Simulation summary

* BiSb3STe3Se2 in Cm: PBE+D3 (remark: doubtful: it includes the strain energy of another functional's geometry) energy of mixing ΔE_mix (reference states: BiSb3STe5 and BiSb3SSe5, both in space group Cm) 19.21 meV/atom